Calculated properties

SevenNet-0 (machine-learned potential) gives S substituting for N (next to 3 Mg and 1 Sn) in MgSnN2 in R3m (1 in 14) a substitution energy of -1.4 eV. DFT (PBEsol) predicts that Bi substituting for Ti (next to 4 C and 2 N) in Ti4C3N in Pm-3m (1 in 16) has a substitution energy of 9.1 eV.